First-principles data

tetragonal InNi$_4$Lu$_2$Si$_3$ [P-4m2] by DFT (r2SCAN) -> average volume per atom 15.3 Å3/atom
tetragonal Cu$_8$Ge [I4/mmm], +0.5% biaxial strain in the (001) plane by PET-MAD-S 1.6 (machine-learned potential) -> E$_{strain}$ 0.210 meV per atom, avg. in-plane stress (+ = tension) 0.558 GPa
monoclinic Ag$_2$UBa$_2$S$_5$ [C2/m] by PET-OMat-S+D3(BJ) (machine-learned potential) -> lowest zone-centre optic mode frequency (negative when imaginary) 44.44 cm-1
V9MoW [Cm], at 3 GPa by MACE-MPA-0 (machine-learned potential) -> average volume per atom 13.7 Å3/atom
orthorhombic GaNb$_3$N [Cmcm] by DFT (r2SCAN) -> first-shell Nb bond distance (max.) 2.209 Å
orthorhombic Cu$_4$Pd$_4$La$_3$ [Immm], +1.5% uniaxial strain along [100] by hybrid DFT (HSE06) -> calculated energy gap 0.00 eV
cubic AlLiNiSc [F-43m] by MS2 -> electronic density of states near the Fermi level (within about 0.2 eV) 0.857 states/eV per atom, avg. Fermi velocity v$_F$ 2.817 10⁵ m/s
ScGeTe4 [Cmc21] by rev-vdW-DF2 -> average volume per atom 29.2 Å3/atom
tetragonal Bi$_4$Sr$_4$K$_2$RbCs [I4mm], -0.8% biaxial strain in the (001) plane by hybrid DFT (HSE06) -> energy at which optical absorption first reaches 10 per micrometre 2.133 eV, reflectance R at λ = 589 nm 28.57 %, n at 589 nm 3.229, optical constant k at λ = 589 nm 0.444, n at 193 nm 1.092, optical constant k at λ = 193 nm 1.096
InCoGaF6 [C2] by HISS -> average volume per atom 16.4 Å3/atom
monoclinic PtCuI$_6$ [C2/m] by r²SCAN+D3(BJ) -> crystallographic density D$_x$ 6.444 g/cm³, mean nearest-neighbor separation 2.662 Å, unit-cell parameter a 7.086 Å, unit cell dimension b 11.44 Å, c-axis lattice parameter 7.081 Å, conventional-cell β 113.7 degrees
B3Al4As6Sb [Imm2] by hybrid DFT (HSE06) -> calculated energy gap 0.62 eV